Calculated properties

orthorhombic ZrCo6Zn5 (Cmmm); r²SCAN; bare plasma frequency ω_pl 2.70 eV; Fermi-surface rms average of v_F 2.50 ×10⁵ m/s; product of resistivity and mean free path 18.8 ×10⁻¹⁶ Ω m²; min. plasma freq. 2.23 eV; largest intraband plasma frequency 3.43 eV; electrical resistivity times electron mean free path (ρ·λ) for transport along the best axis 12.1 ×10⁻¹⁶ Ω m²
GdAuZn2 (Cmcm); r²SCAN; bare plasma frequency ω_pl 4.27 eV; Fermi-surface rms average of v_F 4.58 ×10⁵ m/s; product of resistivity and mean free path 13.7 ×10⁻¹⁶ Ω m²; min. plasma freq. 4.04 eV; largest intraband plasma frequency 4.40 eV; electrical resistivity times electron mean free path (ρ·λ) for transport along the best axis 13.1 ×10⁻¹⁶ Ω m²